DFT results

When rhombohedral GaRhSr2 (R3m, #160) is calculated with r2SCAN, the a-axis lattice constant is 4.298 Å and the lattice parameter c is 24.78 Å.
We ran HSE06 on Fe substituting for Sn in Ta2SnO6 (C2/c) (1 in 4) and found that its a-axis lattice constant is 17.37 Å, its b lattice parameter is 4.844 Å, its lattice parameter c is 5.582 Å, its avg. dopant–NN distance (4 neighbors) is 2.015 Å and its change in average atomic volume is 0.219 %.
We ran PBEsol on Pd incorporated on the Al sublattice in B2 iron monoaluminide (1 of 16 replaced) and found that its a-axis lattice constant is 2.851 Å, its avg. dopant–NN distance (8 neighbors) is 2.494 Å and its change in average atomic volume is 0.589 %.
When Br incorporated on the O sublattice in rhombohedral lanthanum aluminium oxide (1 of 24 replaced) is calculated with PBEsol, the a-axis lattice constant is 5.405 Å, the lattice parameter c is 13.30 Å, the avg. dopant–NN distance (2 neighbors) is 2.261 Å and the change in average atomic volume is 4.678 %.
We ran HSE06 on Ga incorporated on the Cu sublattice in orthorhombic CZSiS (1 of 8 replaced) and found that its a-axis lattice constant is 7.339 Å, its b lattice parameter is 6.616 Å, its lattice parameter c is 6.197 Å, its avg. dopant–NN distance (4 neighbors) is 2.607 Å and its change in average atomic volume is 2.597 %.
We ran r2SCAN on Mg incorporated on the Sc sublattice (site 1 of 3) in tetragonal GaN7Sc6 (I4/mmm, #139) (8.33% Mg doping) and found that its a-axis lattice constant is 3.157 Å, its lattice parameter c is 31.11 Å, its avg. dopant–NN distance (6 neighbors) is 2.223 Å and its change in average atomic volume is -0.615 %.
We ran r2SCAN on Se incorporated on the O sublattice (4-fold site) in GaInO3 II (1 of 18 replaced) and found that its a-axis lattice constant is 3.349 Å, its lattice parameter c is 12.50 Å, its avg. dopant–NN distance (4 neighbors) is 2.456 Å and its change in average atomic volume is 5.503 %.
When Mo incorporated on the Nb sublattice in trigonal CN4NbTa4 (P3m1, #156) (1 of 4 replaced) is calculated with r2SCAN, the a-axis lattice constant is 2.954 Å, the lattice parameter c is 14.38 Å, the avg. dopant–NN distance (6 neighbors) is 2.230 Å and the change in average atomic volume is -0.484 %.
When Ge substituting for Zn in chalcopyrite ZnSiAs2 (I-42d) (25% Ge) is calculated with r2SCAN, the a-axis lattice constant is 5.713 Å, the lattice parameter c is 10.86 Å, the avg. dopant–NN distance (4 neighbors) is 2.590 Å and the change in average atomic volume is 3.262 %.
When MgCu2O4 (Imma) is calculated with r2SCAN (remark: doubtful), the a-axis lattice constant is 5.773 Å, the b lattice parameter is 5.823 Å and the lattice parameter c is 8.334 Å.
We ran PBEsol on trigonal Co5Fe2Ni3 (P3m1, #156) and found that its a-axis lattice constant is 2.452 Å and its lattice parameter c is 20.10 Å.
When Gd incorporated on the Zr sublattice in scheelite zirconium orthogermanate (1 of 4 replaced) is calculated with PBEsol, the a-axis lattice constant is 4.909 Å, the lattice parameter c is 10.69 Å, the avg. dopant–NN distance (8 neighbors) is 2.327 Å and the change in average atomic volume is 3.254 %.